DFT results

## RbBrF6 in R-3m, No. 166, (11-20) surface plane, 11.7 Å film
DFT-HSE06 results
ionization potential: 8.92 eV

## SrAu2SiSe4 in I222, No. 23, (010) surface plane, 15.4 Å film
HISS results
ionization potential: 6.12 eV